Calculated properties

AM05 predicts that PtMn [P4/mmm] (+3% biaxial strain in the (100) plane) has a total magnetic moment per atom of 0.00 μB per atom.